PBEsol predicts that orthorhombic intermetallic LaZn2GaAl in Imm2 (external pressure of 2 GPa) has an atomic volume of 19 Å³ per atom.
SG4 gives monoclinic intermetallic Au2Ag2Ga in C2/c a DOS within ~0.2 eV of EF of 0.323 states/eV per atom.
r2SCAN predicts that rhombohedral aluminum nitride (AlN) in R3m has an electron effective mass m* of 0.46 m_e.
PBEsol predicts that rhombohedral InGa6Sb5As2 in R3m ((0001) in-plane biaxial strain of -3%) has an atomic volume of 26 Å³ per atom.
PBEsol predicts that NaCl-type lutetium bismuthide (-0.5% uniaxial strain parallel to [001]) has a lowest optical phonon frequency at Γ (imaginary shown as negative) of 119.9 cm⁻¹.
SOGGA predicts that V4Mo3Ru2 in P-3m1 (at 2 GPa) has a DOS within ~0.2 eV of EF of 0.688 states/eV per atom.
rev-vdW-DF2 gives SnHf2SSe5 in Cm an E_form of -1.0 eV per atom.
PBE0 predicts that monoclinic FeOI in P2/c has a largest local magnetic moment (spin contribution) of 3.975 Bohr magnetons.
EAM (force field) predicts that L12 Ni3Pt in Pm-3m has a bulk modulus B of 211 GPa.
r2SCAN predicts that Ni2CuGa in P4/mmm (on the lattice of Ni2CuSn) has a net magnetic moment μ of 0.0 μB per atom.
PBEsol gives tetragonal rubidium indium hydride (Rb2InH5) in P4/mmm an atomic volume of 19 Å³ per atom.
MS1 predicts that rock-salt vanadium carbide has an E_form of -0.4 eV per atom. In experiments on it, the formation enthalpy is -101 kJ/mol, or -0.523 eV/atom (298 K).